DFT results

1. orthorhombic AlMoO4 (Cmmm): r²SCAN+U max. atomic-sphere spin moment m_s 0.52 μ_B
2. cubic iron mononitride (F-43m): r2SCAN max. atomic-sphere spin moment m_s 3.17 μ_B
3. tetragonal UBr4F (I4/m): r²SCAN+rVV10 max. atomic-sphere spin moment m_s 1.05 μ_B
4. Rb5YbO4 (Pmmn): r2SCAN max. atomic-sphere spin moment m_s 0.94 μ_B
5. Mg2CoRuP2 (Ibam): r2SCAN max. atomic-sphere spin moment m_s 0.65 μ_B
6. monoclinic Sr5AgO6 (C2/m): r2SCAN max. atomic-sphere spin moment m_s 0.32 μ_B
7. NaLi2CoF6 (P1): r²SCAN+U max. atomic-sphere spin moment m_s 3.13 μ_B
8. orthorhombic Sr2Pb2CuFeO6 (Pmc21): r²SCAN+U max. atomic-sphere spin moment m_s 3.86 μ_B, average spin splitting within 1 eV below the valence band maximum 0.004 eV, mean spin splitting ⟨ΔE_s⟩ of the empty bands (lowest 1 eV) 0.010 eV, energy difference E_non-AM − E_AM between the most stable non-altermagnetic and altermagnetic orders -2.2 meV per magnetic atom
9. trigonal Ag2MnTi2S6 (P-31m): r2SCAN max. atomic-sphere spin moment m_s 4.13 μ_B
10. MnGa2TeS3 (P1): r2SCAN max. atomic-sphere spin moment m_s 4.21 μ_B
11. hexagonal ZrMn6GaGe5 (P-6m2): r2SCAN max. atomic-sphere spin moment m_s 2.46 μ_B, energy difference E_non-AM − E_AM between the most stable non-altermagnetic and altermagnetic orders -74 meV per magnetic atom
12. trigonal CdZnPdF6 (P-31c): r2SCAN max. atomic-sphere spin moment m_s 1.43 μ_B
13. monoclinic Ti8GaSi2 (C2/m): r2SCAN max. atomic-sphere spin moment m_s 0.67 μ_B
14. monoclinic CaBiFeO5 (P21/c): r²SCAN+U max. atomic-sphere spin moment m_s 3.83 μ_B, average spin splitting within 1 eV below the valence band maximum 0.011 eV, mean spin splitting ⟨ΔE_s⟩ of the empty bands (lowest 1 eV) 0.039 eV, energy difference E_non-AM − E_AM between the most stable non-altermagnetic and altermagnetic orders 0.1 meV per magnetic atom
15. monoclinic ZrTiMn11 (Cm): r2SCAN max. atomic-sphere spin moment m_s 3.65 μ_B
16. monoclinic CsCoF3 (C2/m): r²SCAN+U max. atomic-sphere spin moment m_s 2.64 μ_B
17. monoclinic K2Bi2US6 (C2/m): r²SCAN+rVV10 max. atomic-sphere spin moment m_s 1.91 μ_B
18. orthorhombic Sc3Fe4Ge2Si2 (Immm): r2SCAN max. atomic-sphere spin moment m_s 2.43 μ_B, energy difference E_non-AM − E_AM between the most stable non-altermagnetic and altermagnetic orders -127 meV per magnetic atom
19. MgCoP2O7 (P-1): r²SCAN+U max. atomic-sphere spin moment m_s 2.59 μ_B
20. rhombohedral GdBN2 (R-3c): r2SCAN max. atomic-sphere spin moment m_s 6.90 μ_B, average spin splitting within 1 eV below the valence band maximum 0.022 eV, mean spin splitting ⟨ΔE_s⟩ of the empty bands (lowest 1 eV) 0.021 eV
21. orthorhombic Sr2Cr2F10·H2O (Cmce): r²SCAN+U max. atomic-sphere spin moment m_s 2.40 μ_B, energy difference E_non-AM − E_AM between the most stable non-altermagnetic and altermagnetic orders 0.0 meV per magnetic atom
22. MnNiRh6 (P4/mmm): r2SCAN max. atomic-sphere spin moment m_s 3.66 μ_B
23. monoclinic Sr3Rh4Cu2 (C2/m): r2SCAN max. atomic-sphere spin moment m_s 0.45 μ_B
24. monoclinic FePdAs (P21/m): r2SCAN max. atomic-sphere spin moment m_s 2.63 μ_B